Calculated properties

Within r2SCAN meta-GGA, AgMgYZn in F-43m, #216 is found to have a formation energy of -0.33 eV per atom.

Ba2In2MgSb4 in C2/m, #12 was studied in r2SCAN+rVV10, where its formation energy equals -0.72 eV per atom.